First-principles data

## Pb2Si4C3Ge3 (space group Cm)
DFT (PBEsol) results
mean distance from Pb to its 2 nearest neighbours: 2.772 Å